| Formula | Case | Method | Remark | Result |
|---|---|---|---|---|
| gallium nitride | titanium at an interstitial site (Ti_i), charge +2, spin 1, about C3v symmetry, nucleus: Ti with 6 N at 2.12 to 2.34 Å and 6 Ga at 2.34 to 2.65 Å, part of the defect and with the most spin | DD-PBE0 on HSE06 geometries | - | Voronoi atomic spin population ρ 1.421 electrons |
| [Ru(C3H4N2)(OH)(H2O)4]2+ (solvent: water) | octahedral, doublet, ligand bound by 1 ring N, protonated at ring N; ligand, in any protonation state: pyrazole | ωB97M-V/SMD//B3LYP-D4 with no outer waters | - | Ru-N(ring) bond order (Wiberg) 0.52; Ru-OH bond order (Wiberg) 0.79; smallest Ru–O(water) Wiberg bond index (WBI) 0.27; max. WBI(Ru–OH2) 0.32 |
| cluster of 2 Mo atoms on the bare MgO(100) surface | lowest form found, unreacted with the surface | HSE06+D3(BJ)//r²SCAN+rVV10 | the same calculation in r2SCAN+rVV10 missed its lab check | −E_form per atom of the adsorbed cluster, relative to isolated adatoms (positive = stable) 1.36 eV; energy cost of splitting off one atom as an isolated adatom 2.73 eV; average binding energy per atom of the supported cluster, free-atom reference (positive = bound) 2.21 eV |
| otherwise H-covered Si(001)-2×1 | reaction Si3H8(g) → Si2H5* + SiH3* (dissociative adsorption; Si2H5 goes to the Ge atom and SiH3 to the Si atom) at the two atoms of one dimer (bare Si and bare Ge), 2.36 nm² cell | RPBE//r²SCAN+rVV10 | r2SCAN+rVV10 missed its lab check on barriers | activation barrier from the adsorbed state 0.67 eV; ΔE_TS with reactants at infinite separation as reference 0.87 eV; reverse activation barrier E_a(rev) 2.30 eV; overall energy barrier (largest rise from any state to a later one) 0.87 eV |
| Ti(OMe)4 adsorbed on bare C54-TiSi2(001) | coverage 0.64 per nm², intact | r²SCAN+rVV10 | the thin slab distorts; the surface is metastable, as it has a lower form; a bond of the surface opens | surface deformation energy 1.25 eV; ΔE_def of the adsorbate 3.42 eV; interaction energy of the deformed adsorbate and surface -8.54 eV; nonlocal dispersion contribution to the adsorption energy -0.69 eV |
| W(110) (clean surface) | reaction Hf(NEtMe)4 → C12H31HfN4* + H* (by C-H scission; Hf(NEtMe)4 = tetrakis(ethylmethylamido)hafnium) at a full inhibitor layer of butylphosphonic acid (bound by BuPO3H2 → PC4H10O3* + ½ H2; 5.4 per nm²), 1.48 nm² cell, gas at 10 Pa | transition-state theory on rev-vdW-DF2//r²SCAN+rVV10 | not checked against measurements; from a constrained structure, not a true saddle; with estimated vibrations | lg(k/s⁻¹) for the reaction starting from the adsorbed state, 250 °C -67.2 |
| bare Rh(111) slab | Si atom (bonded to 2 Cl, and to 3 Rh of the surface) of intact adsorbed SiCl2, coverage 1.01 per nm² | r²SCAN+rVV10 | at best metastable, as a reacted form is lower | shortest Si–Cl bond length 2.05 Å; longest Si–Cl bond length 2.18 Å; minimum adsorbate–substrate bond length d(Si–Rh) 2.26 Å; Si-Rh bond length to surface (max) 2.78 Å; height h above the top non-H atom of the adsorbate-free slab 1.8 Å |
| W at the Σ7 (321)[-111] symmetric tilt grain boundary in bcc Mo | substituting for Mo 2.0 Å from the boundary plane, one solute atom per 0.93 nm² | r2SCAN | this method missed its lab check | solute segregation energy, referenced to a substitutional site in bulk Mo (negative values favour segregation) 0.06 eV |